Calculated properties

In₆GaSb₇ (space group P1, no. 1), point defect V_In× (site 4 of 6), 28-atom supercell, referenced to the pure elements / HSE06 hybrid DFT (remark: doubtful: it includes the strain energy of another functional's geometry) / E_form 3.20 eV
TiPt₄Se₁₀ (space group P3̄m1, no. 164), point defect V_Pt× (site 1 of 2), 45-atom supercell, referenced to the pure elements / HSE06+D3(BJ) (remark: doubtful: it includes the strain energy of another functional's geometry) / E_form 4.35 eV
Sc2Bi2Sb2Te9, neutral Sb-on-Sc antisite (site 1 of 2) in a sheet, 30-atom cell, from the pure elements / MS1 (remark: doubtful: it includes the strain energy of another functional's geometry) / E_form 3.06 eV
RuAuZn₂ (space group P4/mmm, no. 123), point defect Au_Zn×, 32-atom supercell, referenced to the pure elements / HSE06 hybrid DFT (remark: doubtful: it includes the strain energy of another functional's geometry) / E_form 1.63 eV
ZrTiPt₂Si₂ (space group R3m, no. 160), point defect V_Si× (10-fold site), 24-atom supercell, referenced to the pure elements / MACE-MPA-0 (machine-learned potential) / E_form 3.09 eV
Hg4ZnSe2Te3 (space group Cm), neutral Te vacancy (site 3 of 3), 30-atom cell, from the pure elements / PET-OMAD-S (machine-learned potential) / E_form 1.42 eV
TaMo3SSe7 (space group P3m1), neutral S interstitial, 36-atom cell, from the pure elements / r²SCAN+D3(BJ) / E_form 1.51 eV
TiCu₅In₂ (space group P4/mmm, no. 123), point defect Cu_In× (14-fold site), 32-atom supercell, referenced to the pure elements / HSE06 hybrid DFT (remark: doubtful: it includes the strain energy of another functional's geometry) / E_form 0.44 eV
Sc10Ga3Sb3 (space group P-62m), neutral Sc vacancy (next to 3 Ga, 3 Sb and 8 Sc), 32-atom cell, from the pure elements / PET-OMat-S (machine-learned potential) / E_form 1.80 eV
WVS₃Se (space group Imm2, no. 44), point defect Vac_W×, 24-atom supercell, referenced to the pure elements / DFT-LDA (remark: doubtful: it includes the strain energy of another functional's geometry) / E_form 6.18 eV
CdZn3Se4 (space group Pmm2), neutral Zn vacancy (site 1 of 2), 32-atom cell, from the pure elements / DFT-LDA (remark: doubtful: it includes the strain energy of another functional's geometry) / E_form 3.44 eV
Sr₃TiCr₂O₉ (space group P3m1, no. 156), point defect V_O× (next to 2 Cr), 45-atom supercell, referenced to the pure elements / r2SCAN meta-GGA (remark: doubtful: it includes the strain energy of another functional's geometry) / E_form 2.23 eV
In₆P₂AsSb₃ (space group Pmm2, no. 25), point defect Inᵢ×, 24-atom supercell, referenced to the pure elements / DFT-LDA (remark: doubtful: it includes the strain energy of another functional's geometry) / E_form 1.46 eV
hexagonal lanthanum phosphate, point defect Cuᵢ×, 36-atom supercell, referenced to the pure elements / r2SCAN meta-GGA / E_form 3.27 eV
Pb₅SnS₂Te₄ (space group Pm, no. 6), point defect Pb_Te× (site 3 of 4), 24-atom supercell, referenced to the pure elements / MS-B86bl (remark: doubtful: it includes the strain energy of another functional's geometry) / E_form 2.30 eV
LiSr₄B₃N₆ (space group Im3̄m, no. 229), point defect V_Sr×, 28-atom supercell, referenced to the pure elements / r2SCAN meta-GGA / E_form 6.89 eV
A15 Zr3Au (space group Pm-3n), neutral Au-on-Zr antisite, 32-atom cell, Zr-rich / r2SCAN meta-GGA / E_form 1.47 eV
In₅AlP₄As₂ (space group Pm, no. 6), point defect As_P× (site 3 of 4), 24-atom supercell, referenced to the pure elements / vdW-DF-cx (remark: doubtful: it includes the strain energy of another functional's geometry) / E_form 0.07 eV
V₂WFe (space group Fm3̄m, no. 225), point defect W_Fe×, 32-atom supercell, referenced to the pure elements / r2SCAN meta-GGA / E_form -0.14 eV
La4Br5Cl (space group C2/m), neutral Br vacancy (site 2 of 3), 30-atom cell, from the pure elements / DFT-LDA (remark: doubtful: it includes the strain energy of another functional's geometry) / E_form 4.52 eV
BaCu₂Al₃ (space group Cmcm, no. 63), point defect V_Cu×, 24-atom supercell, referenced to the pure elements / DFT (PBEsol) / E_form 1.49 eV
La₈Ru₃Pt₂ (space group P1̄, no. 2), point defect Pt_La× (next to 2 Pt and 2 Ru), 26-atom supercell, referenced to the pure elements / HSE06 hybrid DFT (remark: doubtful: it includes the strain energy of another functional's geometry) / E_form 0.71 eV
Ti₂Ru₃IrAl₂ (space group P4/mmm, no. 123), point defect Ru_Ti×, 32-atom supercell, referenced to the pure elements / DFT (PBEsol) / E_form 2.53 eV
Ti₃MoAl₂ (space group P3̄m1, no. 164), point defect V_Al×, 54-atom supercell, referenced to the pure elements / BEEF-vdW (remark: doubtful: it includes the strain energy of another functional's geometry) / E_form 2.62 eV
Y₂Ir₄Ge₃Si (space group P4̄m2, no. 115), point defect V_Ir× (site 3 of 3), 30-atom supercell, referenced to the pure elements / PET-MAD-S 1.6 (machine-learned potential) / E_form 1.54 eV
YAu₂GaAl (space group P4/nmm, no. 129), point defect V_Al×, 30-atom supercell, referenced to the pure elements / DFT (PBEsol) / E_form 2.16 eV
Hf₂MnPd₉ (space group P4/mmm, no. 123), point defect Mn_Hf×, 24-atom supercell, referenced to the pure elements / DFT-LDA (remark: doubtful: it includes the strain energy of another functional's geometry) / E_form 3.97 eV
Y₄CNSe₂ (space group P2/m, no. 10), point defect Yᵢ×, 32-atom supercell, referenced to the pure elements / r2SCAN meta-GGA / E_form 6.17 eV
Ag₅Pb₂O₆ (space group P3̄1m, no. 162), point defect Heᵢ×, 39-atom supercell, referenced to the pure elements / r2SCAN meta-GGA / E_form 0.83 eV
CdHg₂ZnTe₄ (space group P4̄2m, no. 111), point defect Zn_Hg×, 32-atom supercell, referenced to the pure elements / SOGGA (remark: doubtful: it includes the strain energy of another functional's geometry) / E_form -0.26 eV
Ru6GeSi5 (space group Pmmm), neutral Ru vacancy (14-fold site), 24-atom cell, from the pure elements / BLYP (remark: doubtful: it includes the strain energy of another functional's geometry) / E_form 0.78 eV
MgPt₃ (space group Pm3̄m, no. 221), point defect V_Pt×, Pt-rich environment, 32 atoms per supercell / r2SCAN meta-GGA / E_form 1.82 eV